Simulation summary

- tetragonal SnTi2(001) surface (I4/mmm), 4.5 Å thick film: vdW-DF2 work function 2.67 eV
- tetragonal InRh4Ca2Sb3 (P-4m2), neutral V_Sb (5-fold site), supercell size: 30 atoms: vdW-DF-C09 density of states within about 0.4 eV of the Fermi level 0.588 states/eV per atom
- LaCrAs2 (R-3m), (11-20) surface, 6.0 Å film: WC magnetic moment 0.79 μB/atom
- orthorhombic AlIn2(010) surface (Fddd), 4.8 Å thick film: r2SCAN meta-GGA work function 4.28 eV